* geikielite (MgTiO3) (R-3), Te substituting for Mg, 1 in 8: PBEsol net spin moment of the cell 2 μB, largest spin moment on one atom 0.216 μB
* KOsOCl4 (C2/m, No. 12), nanosheet, 2-layer slab: r2SCAN (remark: doubtful) net moment 0.1 μB per atom
* Ca4ZnAl(110) surface (P4/mmm, No. 123), 10.4 Å thick: r2SCAN surface energy 0.6 J/m²
* InAlPSb (P3m1, No. 156): mBEEF (remark: doubtful: it includes the strain energy of another functional's geometry) energy of formation -0.3 eV per atom
* ZrTiN2 (I41/amd, No. 141): HSE06 density of states within about 0.2 eV of the Fermi level 0.330 states/eV per atom
* SrPt4B (P6/mmm, No. 191), neutral missing Pt atom (v_Pt) (13-fold site), pure-element reservoirs, 36-atom supercell: PET-MAD-S 1.6 (machine-learned potential) defect formation energy 1.7 eV
* CuSbSe (P213, No. 198): r2SCAN density of states within about 0.4 eV of the Fermi level 0.481 states/eV per atom, shear modulus (Hill average) 10.50 GPa, Young's modulus (Hill average) 30.06 GPa, elastic constant C11 76.21 GPa, elastic constant C12 70.55 GPa, elastic constant C44 23.16 GPa
* wolframite-type NiMoO4 (P2/c, No. 13), Au incorporated on the Ni sublattice (Au_Ni), substituted fraction x = 1/4: WC (remark: not the ground state; doubtful: the moment doesn't fit the electron count, so bands are partly filled on this k-mesh) net spin moment of the cell 5.649 μB, largest spin moment on one atom 1.494 μB
* NiAuSn4(101) surface (P4/mmm, No. 123), 11.2 Å thick: BEEF-vdW (remark: doubtful: it includes the strain energy of another functional's geometry) surface energy 0.4 J/m²
* K2NaIrH6(110) surface (Fm-3m, No. 225), 11.3 Å thick: r2SCAN electron affinity 1.8 eV
* wolframite-type ScNbO4(110) surface (P2/c, No. 13), 11.0 Å thick: PBEsol surface energy 1.4 J/m²
* Mg2Ga (P-62m, No. 189), Ca incorporated on the Mg sublattice (Ca_Mg) (13-fold site), substituted fraction x = 1/18: r²SCAN+rVV10 substitution energy -0.7 eV
* AgTeF6 (P-31c, No. 163), O incorporated on the F sublattice (O_F), substituted fraction x = 1/24: PBEsol density of states within about 0.4 eV of the Fermi level 0.162 states/eV per atom
* Cd9Se3Te5S (P31m, No. 157), near configuration: SCAN calculated widest gap near the Fermi level 0.526 eV, calculated gap between filled and empty levels 0.526 eV
* AuSn(100) surface (Pnma, No. 62), 8.7 Å thick: HISS calculated band gap 0.0 eV [observed: bulk AuSn (B8_1, P63/mmc): band gap = 0 eV (a metal, no gap)]
* ZrNb2C2(100) surface (Immm, No. 71), 6.4 Å thick: HSEsol (remark: doubtful: it includes the strain energy of another functional's geometry) surface energy 3.5 J/m²
* In2CrO6 (I-42m, No. 121): evGW0@PBEsol onset of strong absorption (10 per μm) 4.291 eV, reflectance at 589 nm 14.30 %, refractive index at 589 nm 2.216, extinction coefficient at 589 nm 0.000, refractive index at 193 nm 2.418, extinction coefficient at 193 nm 1.151
* TiSi2 (P3212, No. 153), Sn incorporated on the Ti sublattice (Sn_Ti), substituted fraction x = 1/9: r²SCAN+SOC (remark: doubtful: it includes the strain energy of another functional's geometry) substitution energy 4.4 eV
* PtPdZn4(100) surface (C2/m, No. 12), 16.2 Å thick: HSE06 calculated band gap 0.0 eV
* Ba4Zn2Si4SO13 (P1, No. 1): HSE06 lattice constant a 6.896 Å, lattice constant b 7.029 Å, lattice constant c 8.491 Å
* TiSn2S6, sheet: LDA electron affinity 6.5 eV
* Ni5GeAs2, (001) film, about 11 Å thick (on the ordered crystal's own axes): HSE06 calculated band gap 0.0 eV
* Ta2MoVS8 (Pmm2, No. 25), neutral missing S atom (Va_S) (next to 1 Mo and 2 Ta), pure-element reservoirs, 24-atom supercell: LDA (remark: doubtful: it includes the strain energy of another functional's geometry) defect formation energy 3.7 eV
* Mg5ZnO6 (R32, No. 155), P incorporated on the O sublattice (P_O) (site 1 of 3), substituted fraction x = 1/24: PBEsol net spin moment of the cell 1 μB, largest spin moment on one atom 0.386 μB